| compound | case | theory | remark | thermodynamic energy threshold E_thr at 0 K [eV] |
|---|---|---|---|---|
| the gas-phase dissociative electron attachment e⁻ + InMe(NMe3) → In(NMe3) + CH3⁻ | - | CCSD(T)//ωB97X-D3(BJ) | not checked against measurements | 2.26 |
| dissociative electron attachment to gas-phase GaF(OH)₂ yielding Ga(OH)₂⁻ + F | - | ωB97M-V//ωB97X-D3(BJ) | not checked against measurements | 3.21 |
| gas-phase ion-pair formation e⁻ + TaF5(SMe2) → TaF5⁻ + Me2S⁺ + e⁻ | - | ωB97M-V//ωB97X-D3(BJ) | not checked against measurements | 8.37 |
| the gas-phase ion-pair formation e⁻ + PbOCl2 → PbCl2⁺ + O⁻ + e⁻ | - | PBE0-D3(BJ)//ωB97X-D3(BJ) | not checked against measurements | 9.31 |
| gas-phase reaction e + Ni(PF₃)₄ → PF₃⁺ + Ni(PF₃)₃ + 2e | - | r²SCAN-D4//ωB97X-D3(BJ) | not checked against measurements | 12.83 |
| gas-phase ion-pair formation e⁻ + BF3(py) → BF3⁻ + pyridine⁺ + e⁻ | py: pyridine | PBE0-D3(BJ)//ωB97X-D3(BJ) | not checked against measurements | 10.40 |
| the gas-phase dissociative ionization e⁻ + AlH(NCO) → AlH + NCO⁺ + 2 e⁻ | - | PBE0-D3(BJ)//ωB97X-D3(BJ) | not checked against measurements | 15.64 |
| gas-phase dissociative electron attachment e⁻ + SnH2Me → SnH2⁻ + CH3 | - | PBE0-D3(BJ)//ωB97X-D3(BJ) | not checked against measurements | 0.53 |
| gas-phase dissociative ionization e⁻ + SiH3(CH2Ph) → SiH3⁺ + CH2Ph + 2 e⁻ | - | PBE0-D3(BJ)//ωB97X-D3(BJ) | not checked against measurements | 11.27 |
| gas-phase dissociative ionization e⁻ + GeEtCl3 → GeEtCl2 + Cl⁺ + 2 e⁻ | - | B2GP-PLYP-D3(BJ)//ωB97X-D3(BJ) | not checked against measurements | 16.88 |
| the gas-phase dissociative electron attachment e⁻ + WO2 → WO + O⁻ | - | B2GP-PLYP-D3(BJ)//ωB97X-D3(BJ) | not checked against measurements; a ground state's spin is unsure | 5.51 |
| the gas-phase dissociative ionization e⁻ + ZrF2(OH)2 → ZrF(OH)2 + F⁺ + 2 e⁻ | - | PBE0-D3(BJ)//ωB97X-D3(BJ) | not checked against measurements | 23.99 |
| the gas-phase dissociative electron attachment e⁻ + PH2(NHtBu) → PH2⁻ + NHtBu | - | CCSD(T)//ωB97X-D3(BJ) | not checked against measurements | 1.82 |
| gas-phase EI fragmentation GeF₃(NH₂) + e⁻ → [GeF₂(NH₂)]⁺ + F + 2e⁻ | - | B2GP-PLYP-D3(BJ)//ωB97X-D3(BJ) | not checked against measurements | 13.82 |
| gas-phase ion-pair formation e⁻ + InH(OMe) → In(OMe)⁺ + H⁻ + e⁻ | - | PBE0-D3(BJ)//ωB97X-D3(BJ) | not checked against measurements | 8.44 |
| gas-phase dissociative ionization e⁻ + ZnEt(NiPr2) → ZnEt⁺ + NiPr2 + 2 e⁻ | - | r²SCAN-D4//ωB97X-D3(BJ) | not checked against measurements | 9.95 |
| gas-phase dissociative ionization e⁻ + InCl3(PMe3) → InCl3⁺ + PMe3 + 2 e⁻ | - | r²SCAN-D4//ωB97X-D3(BJ) | not checked against measurements | 12.32 |
| gas-phase reaction e + MnH(CO)₅ → CO⁺ + MnH(CO)₄ + 2e | - | PBE0-D3(BJ)//ωB97X-D3(BJ) | not checked against measurements | 15.92 |
| gas-phase ion-pair formation e⁻ + AlHEt → AlEt⁺ + H⁻ + e⁻ | - | ωB97M-V//ωB97X-D3(BJ) | not checked against measurements | 8.55 |
| gas-phase dissociative electron attachment e⁻ + AlMe(OH2) → Al(OH2)⁻ (rearranged) + CH3 | - | r²SCAN-D4//ωB97X-D3(BJ) | not checked against measurements | -0.06 |
| gas-phase dissociative attachment (e + GeH₂(NH₃) → H + GeH(NH₃)⁻, anion made up of weakly associated fragments) | - | ωB97M-V//ωB97X-D3(BJ) | not checked against measurements | 2.51 |
| dissociative electron capture by La(SH) to form La + SH⁻ in the gas phase | - | CCSD(T)//ωB97X-D3(BJ) | not checked against measurements; spin-contaminated; an atom's spin-orbit lowering may be too small | 1.49 |
| gas-phase dissociative electron attachment e⁻ + GaHMeCl → GaHCl + CH3⁻ | - | PBE0-D3(BJ)//ωB97X-D3(BJ) | not checked against measurements | 3.18 |
| gas-phase reaction e + W(CO)(NO) → CO⁺ + W(NO) + 2e | - | ωB97M-V//ωB97X-D3(BJ) | not checked against measurements; a ground state's spin is unsure; spin-contaminated | 15.65 |
| F⁻ formation from gaseous GaF₂I by electron-induced ion-pair dissociation, leaving GaFI⁺ | - | PBE0-D3(BJ)//ωB97X-D3(BJ) | not checked against measurements | 9.84 |
| ion-pair dissociation of gaseous FeF into Fe⁺ and F⁻ by electron impact | - | B2GP-PLYP-D3(BJ)//ωB97X-D3(BJ) | not checked against measurements; a ground state's spin is unsure | 9.04 |
| gas-phase dissociative ionization e⁻ + GaMe2(NMe2) → GaMe2⁺ + NMe2 + 2 e⁻ | - | r²SCAN-D4//ωB97X-D3(BJ) | not checked against measurements | 9.18 |
| the gas-phase dissociative ionization e⁻ + Se(SiMe3)Cl → SeCl⁺ + SiMe3 + 2 e⁻ | - | r²SCAN-D4//ωB97X-D3(BJ) | not checked against measurements | 12.46 |
| H⁻ formation from gaseous CH₂SH by electron-induced ion-pair dissociation, leaving HSCH⁺ | parent molecule: sulfanylmethyl radical | r²SCAN-D4//ωB97X-D3(BJ) | not checked against measurements | 11.70 |
| AlBrI + Br⁻ channel of DEA to gaseous AlBr₂I | - | ωB97M-V//ωB97X-D3(BJ) | not checked against measurements | 0.90 |
| gas-phase dissociative ionization e⁻ + YCl2(SMe) → YCl2⁺ + SMe + 2 e⁻ | - | ωB97M-V//ωB97X-D3(BJ) | not checked against measurements | 10.33 |
| gas-phase dissociative electron attachment e⁻ + n-C3F7OCH3 → n-C3F7⁻ + OCH3 | parent molecule: heptafluoropropyl methyl ether | PBE0-D3(BJ)//ωB97X-D3(BJ) | not checked against measurements | 2.26 |